Simulation summary

With r2SCAN, we obtain for Si: the Si(001) surface with 1 F, 1 Si and 1 H added, structure 306ae6 an E − E_start of -1.76 eV.